{"compound": "Al6B5O15F3", "space_group": "P63/m, No. 176", "system": "(10-10) surface, outermost layer a half-occupied layer of F, subsurface 2 O", "method": "DFT (r2SCAN)", "F surface-atom displacement along the outward normal, referenced to the slab center [angstrom]": 0.00}
{"compound": "Ca4GeN4", "space_group": "P21/c", "system": "interstitial H", "method": "hybrid DFT (HSE06)", "ε(+1/-1) − E_v [eV]": 1.77, "E_c − ε(+1/-1) [eV]": 0.69}
{"compound": "BiSb3Te6", "space_group": "R-3m, No. 166", "system": "Te antisite on the Bi site (Te_Bi)", "method": "r2SCAN+rVV10 with HSE06 band edges", "number of unpaired electrons (q = +1)": 0.00, "number of unpaired electrons (q = 0)": 1}
{"compound": "Y4Ga2O9", "space_group": "P21/c", "system": "F on O's site, site 4e at 0.19 0.01 0.61, in the growth that favours it most", "method": "r2SCAN with HSE06 band edges", "remark": "further charges may be stable", "midgap formation energy [eV]": -0.46}